Calculated properties

| Compound | System | Functional | Remark | Gibbs energy of the reactant complex relative to the separated reactants (25 °C) [kJ/mol] | Gibbs energy of the first intermediate relative to the separated reactants (adduct, 25 °C) [kJ/mol] | Gibbs energy of the second intermediate relative to the separated reactants (with the bond broken and a new group on the center, 25 °C) [kJ/mol] | Gibbs energy of the product complex relative to the separated reactants (25 °C) [kJ/mol] |
|---|---|---|---|---|---|---|---|
| Ge-Ge bond cleavage in Ge(GeH3)2F-GeH3 (a cluster model of germanium) by HF2⁻ in aqueous solution | 3 further explicit waters, etchant at 1 mol/L, associative path | LC-ωPBE-D3(BJ)/SMD//B3LYP-D4 | this method missed its lab check | 25.5 | 35.4 | 145.2 | 15.3 |